DFT results

formula, space group, theory, remark, result
YWN3, Pm, PET-OMat-S (machine-learned potential), -, shear modulus (Hill average) 45.45 GPa; Young's modulus (Hill average) 120.5 GPa; Poisson's ratio (Hill average) 0.325; longitudinal speed of sound in a polycrystal 5.106 km/s; transverse speed of sound in a polycrystal 2.598 km/s; elastic Debye temperature 347.4 K
Na4CaSb2, #166, PET-OMAD-S (machine-learned potential), -, shear modulus (Hill average) 14.42 GPa; Young's modulus (Hill average) 36.00 GPa; elastic constant C11 49.06 GPa; elastic constant C12 23.21 GPa; elastic constant C13 6.91 GPa; elastic constant C33 45.06 GPa
BaCaAg2Zn2, P-3m1, PET-MAD-S 1.6 (machine-learned potential), -, shear modulus (Hill average) 14.68 GPa; Young's modulus (Hill average) 39.28 GPa; elastic constant C11 73.08 GPa; elastic constant C12 36.00 GPa; elastic constant C13 32.02 GPa; elastic constant C33 39.96 GPa
NbNiSi, #74, SevenNet-l3i5 (machine-learned potential), -, shear modulus (Hill average) 92.02 GPa; Young's modulus (Hill average) 243.5 GPa; Poisson's ratio (Hill average) 0.323; longitudinal speed of sound in a polycrystal 6.873 km/s; transverse speed of sound in a polycrystal 3.515 km/s; elastic Debye temperature 494.1 K
GaAl4BAs6, Cm, PET-MAD-S 1.6 (machine-learned potential), -, shear modulus (Hill average) 46.49 GPa; Young's modulus (Hill average) 115.5 GPa; Poisson's ratio (Hill average) 0.242; Vickers hardness (empirical estimate) 7.021 GPa; longitudinal speed of sound in a polycrystal 5.736 km/s; transverse speed of sound in a polycrystal 3.347 km/s
Hf2SnSb3, #115, PET-OMat-S (machine-learned potential), -, shear modulus (Hill average) 44.28 GPa; Young's modulus (Hill average) 113.0 GPa; elastic constant C11 124.8 GPa; elastic constant C12 86.53 GPa; elastic constant C13 44.31 GPa; elastic constant C33 154.6 GPa
ordered Zr0.5Hf0.5Ga3, #123, PET-OMat-S (machine-learned potential), -, shear modulus (Hill average) 35.20 GPa; Young's modulus (Hill average) 93.57 GPa; elastic constant C11 139.6 GPa; elastic constant C12 66.85 GPa; elastic constant C13 67.87 GPa; elastic constant C33 136.3 GPa
CdRhPdZn, #216, PET-MAD-S 1.6 (machine-learned potential), -, shear modulus (Hill average) 50.22 GPa; Young's modulus (Hill average) 134.9 GPa; elastic constant C11 187.0 GPa; elastic constant C12 121.0 GPa; elastic constant C44 66.52 GPa; Poisson's ratio (Hill average) 0.343
Ca3Mg4Ag2La3, #44, PET-OMAD-S (machine-learned potential), -, shear modulus (Hill average) 17.40 GPa; Young's modulus (Hill average) 44.81 GPa; highest zone-centre vibration of the computed cell 220.2 cm⁻¹; energy of mixing from CaMg2La and CaAg2La in the Fm-3m structure 14.45 meV/atom; Poisson's ratio (Hill average) 0.287; longitudinal speed of sound in a polycrystal 3.757 km/s
Ti5Pt, #65, MACE-MPA-0 (machine-learned potential), -, shear modulus (Hill average) 33.77 GPa; Young's modulus (Hill average) 92.97 GPa; Poisson's ratio (Hill average) 0.377; longitudinal speed of sound in a polycrystal 4.817 km/s; transverse speed of sound in a polycrystal 2.144 km/s; elastic Debye temperature 283.7 K
HfTi2Ru, #123, PET-OMat-S (machine-learned potential), -, shear modulus (Hill average) 62.02 GPa; Young's modulus (Hill average) 160.9 GPa; elastic constant C11 251.8 GPa; elastic constant C12 83.43 GPa; elastic constant C13 87.93 GPa; elastic constant C33 181.7 GPa
HfRhP, P-62m, MACE-MPA-0 (machine-learned potential), -, shear modulus (Hill average) 75.49 GPa; Young's modulus (Hill average) 199.6 GPa; elastic constant C11 275.5 GPa; elastic constant C12 128.4 GPa; elastic constant C13 151.0 GPa; elastic constant C33 267.5 GPa
ZrMn2B4, #44, MACE-MPA-0 (machine-learned potential), doubtful: it relaxed to a cell whose proportions differ from the given one's by over 8%, shear modulus (Hill average) 141.2 GPa; Young's modulus (Hill average) 353.2 GPa; highest zone-centre vibration of the computed cell 962.2 cm⁻¹; energy of mixing from Zr3B4 and Mn3B4 in the Immm structure 91.34 meV/atom; Poisson's ratio (Hill average) 0.250; longitudinal speed of sound in a polycrystal 8.190 km/s
ordered Sc0.875In0.125N, #123, GGA-PBEsol, -, shear modulus (Hill average) 151.6 GPa; Young's modulus (Hill average) 365.7 GPa; elastic constant C11 423.1 GPa; elastic constant C12 92.25 GPa; elastic constant C13 113.0 GPa; elastic constant C33 385.3 GPa
RbAuS, Cmcm, r2SCAN meta-GGA, -, shear modulus (Hill average) 7.93 GPa; Young's modulus (Hill average) 20.61 GPa; Poisson's ratio (Hill average) 0.300; longitudinal speed of sound in a polycrystal 2.198 km/s; transverse speed of sound in a polycrystal 1.174 km/s
Sc2NS, #194, PET-OMat-S (machine-learned potential), -, shear modulus (Hill average) 93.10 GPa; Young's modulus (Hill average) 226.9 GPa; elastic constant C11 247.7 GPa; elastic constant C12 74.24 GPa; elastic constant C13 76.22 GPa; elastic constant C33 261.9 GPa
Al4As3Bi, P-43m, GGA-PBEsol, -, shear modulus (Hill average) 33.97 GPa; Young's modulus (Hill average) 86.38 GPa; elastic constant C11 93.91 GPa; elastic constant C12 47.49 GPa; elastic constant C44 43.85 GPa
ScInCO, R-3m, MACE-MPA-0 (machine-learned potential), -, shear modulus (Hill average) 46.17 GPa; Young's modulus (Hill average) 123.3 GPa; elastic constant C11 213.9 GPa; elastic constant C12 84.17 GPa; elastic constant C13 80.41 GPa; elastic constant C33 208.3 GPa
HfTaN2, P-3m1, PET-OMAD-S (machine-learned potential), -, shear modulus (Hill average) 152.8 GPa; Young's modulus (Hill average) 388.0 GPa; elastic constant C11 450.9 GPa; elastic constant C12 157.8 GPa; elastic constant C13 188.0 GPa; elastic constant C33 582.8 GPa
ZnSiO3, Pm-3m, rigid-ion Morse (force field), -, shear modulus (Hill average) 113.6 GPa; Young's modulus (Hill average) 290.3 GPa; elastic constant C11 293.9 GPa; elastic constant C12 179.8 GPa; elastic constant C44 179.7 GPa; Poisson's ratio (Hill average) 0.278
Cs2Sn2PSb, P3m1, MACE-MPA-0 (machine-learned potential), -, shear modulus (Hill average) 9.62 GPa; Young's modulus (Hill average) 24.86 GPa; elastic constant C11 31.68 GPa; elastic constant C12 12.22 GPa; elastic constant C13 12.92 GPa; elastic constant C33 41.06 GPa
CdGa2SnAs4, #121, PET-MAD-S 1.6 (machine-learned potential), -, shear modulus (Hill average) 30.29 GPa; Young's modulus (Hill average) 77.32 GPa; elastic constant C11 83.49 GPa; elastic constant C12 43.74 GPa; elastic constant C13 44.49 GPa; elastic constant C33 86.01 GPa
ordered Mg0.25Hg0.75Se, #121, GGA-PBEsol, -, shear modulus (Hill average) 14.07 GPa; Young's modulus (Hill average) 38.58 GPa; elastic constant C11 60.06 GPa; elastic constant C12 44.98 GPa; elastic constant C13 44.75 GPa; elastic constant C33 60.41 GPa
Ba2IrPdO6, #225, PET-OMat-S (machine-learned potential), not the ground state, shear modulus (Hill average) 21.79 GPa; Young's modulus (Hill average) 61.61 GPa; elastic constant C11 125.1 GPa; elastic constant C12 115.9 GPa; elastic constant C44 52.69 GPa; Poisson's ratio (Hill average) 0.414